| compound | symmetry | system | theory | strain energy (at 21% shear strain) [meV/atom] | strain energy (at 24.5% shear strain) [meV/atom] | strain energy (at 28% shear strain) [meV/atom] | strain energy (at 31.5% shear strain) [meV/atom] | strain energy (at 35% shear strain) [meV/atom] | strain energy (at 38.5% shear strain) [meV/atom] |
|---|---|---|---|---|---|---|---|---|---|
| AsGa | F-43m, no. 216 | ordered alloy with Ge on 1 of 8 Ga sites, charge-neutral Ga₇GeAs₈ cell with F-43m symmetry, sheared on the (111) plane in the [11-2] direction, remaining stresses relaxed to zero | r²SCAN | 63.4 | 84.9 | 108.9 | 134.8 | 162.3 | 190.8 |
| Ge | Fd-3m, no. 227 | ordered alloy with P on 1 of 16 Ge sites, charge-neutral Ge₁₅P cell with F-43m symmetry, sheared on the (111) plane in the [11-2] direction, remaining stresses relaxed to zero | r²SCAN | 75.1 | 100.3 | 127.3 | 155.1 | 183.1 | 211.8 |